DFT results

At the DFT (PBEsol) level, Ta2NbCoWMo4 (Cm) shows an average distance d_avg from W to the 14 nearest atoms of 2.901 angstrom and an average distance d_avg from Co to the 14 nearest atoms of 2.879 angstrom.